Crystal & Space group & Method & Remark & Direction-averaged hole mass m_h (harmonic mean) [m0] \\
\hline
Cd2SnSiAs4 & I-4 & PBEsol+D3(BJ) & doubtful: the gap is so narrow that the bands may be inverted & 0.072 \\
LaBr2Cl & Cmcm & HISS & doubtful & 0.833 \\
HfTa2WO10 & P4mm & mBEEF & doubtful & 0.576 \\
CdAlSbS & R3m & r2SCAN meta-GGA & - & 0.230 \\
KGaBr3 & C2/m & DFT (PBEsol) & - & 1.630 \\
KAgBr2 & P4/nmm & mBEEF & - & 1.140 \\
Zn4STe3 & P3m1 & HLE17 & - & 0.355 \\
Pb6SSe4Te & P3m1 & HSE06 hybrid DFT & doubtful & 0.141 \\